isolated Co_ad on pseudomorphic Co_2ML/Cu(111) was studied in PBEsol (remark: not checked against measurements; the added element's arrangement is assumed), where its lowest hopping diffusion barrier equals 0.163 eV.